DFT results

Task: estimate the r²SCAN result for a (10-1)-oriented surface of CuMg<sub>2</sub>V<sub>2</sub>O<sub>8</sub> [P2<sub>1</sub>/c] (O termination above O and O, from the bulk band edges).
Answer: electron affinity 6.0 eV

Task: estimate the r2SCAN+U result for the (10-14) surface of MnGe(BO3)2 [R-3] (ending in O over O and B, from the bulk band edges).
Answer: electron affinity 3.1 eV

Q: What does r2SCAN with HSE06 band edges give for Va<sub>S</sub> in ordered Cd<sub>0.25</sub>Zn<sub>0.75</sub>S [P-43m] (remark: further charges may be stable)?
A: The zero phonon line (hole capture at charge +1) is 1.71 eV, the relaxation energy (hole capture at charge +1) is 1.13 eV, the mean phonon energy (hole capture at charge +1) is 14 meV, the lower bound on the Huang Rhys factor (hole capture at charge +1) is 82.6, the classical barrier to nonradiative capture (hole capture at charge +1) is 0.07 eV and the emission peak if radiative (hole capture at charge +1) is 0.58 eV.

Q: What does r²SCAN give for ordered Hf<sub>0.75</sub>Ti<sub>0.25</sub>N [R-3m]?
A: The volume is 11 Å³ per atom.

Task: estimate the r2SCAN+rVV10 with HSE06 band edges result for La<sub>Y</sub> in Y<sub>2</sub>Te<sub>3</sub> (diyttrium tritelluride) [R-3m] (in the growth that favours it most).
Answer: formation energy with Fermi level at valence band top (charge 0) 0.97 eV

Task: estimate the r²SCAN result for a (001)-oriented surface of SmMn<sub>2</sub>Si<sub>2</sub> [I4/mmm] (Sm termination above Si).
Answer: work function 2.6 eV

Task: estimate the HSE result for a (111)-oriented surface of Cs<sub>3</sub>Co(NO<sub>2</sub>)<sub>6</sub> (caesium cobaltinitrite) [Fm-3] (a half-occupied layer of Cs termination above 3 O, from the bulk band edges).
Answer: ionization energy 6.3 eV

Q: What does r2SCAN+rVV10 give for Va<sub>Te</sub><sup>0</sup> in AgCd<sub>2</sub>GaTe<sub>4</sub> [I-42m] (Te-rich)?
A: The unrelaxed formation energy is 3.65 eV and the change of net moment is 0.0 μB.

Task: estimate the HSE result for a (100)-oriented surface of Li<sub>2</sub>CaGeO<sub>4</sub> (lithium calcium germanate) [I-42m] (2 O termination above Li<sub>2</sub>CaGe, from the bulk band edges).
Answer: electron affinity 2.6 eV

Task: estimate the HSE result for B<sub>N</sub> in Li<sub>3</sub>BN<sub>2</sub> (lithium boronitride) [P2<sub>1</sub>/c] (site 4e at 0.07 0.56 0.78).
Answer: transition level above valence band (+1/0) 0.90 eV, transition level below conduction band (+1/0) 3.80 eV, transition level above valence band (0/-1) 2.58 eV, transition level below conduction band (0/-1) 2.12 eV, transition level above valence band (-1/-2) 3.36 eV and transition level below conduction band (-1/-2) 1.34 eV

Task: estimate the r2SCAN with HSE06 band edges result for F<sub>Se</sub> in ordered AgAlSe<sub>0.5</sub>S<sub>1.5</sub> [C2] (in the growth that favours it most).
Answer: formation energy with Fermi level in mid gap 1.63 eV

Q: What does r2SCAN with HSE06 band edges give for N<sub>S</sub> in B1 cadmium monosulfide (in the growth that favours it most)?
A: The formation energy with Fermi level at valence band top (charge +3) is 2.09 eV, the formation energy with Fermi level at valence band top (charge +2) is 1.61 eV, the formation energy with Fermi level at valence band top (charge 0) is 3.56 eV and the formation energy with Fermi level at valence band top (charge -1) is 4.22 eV.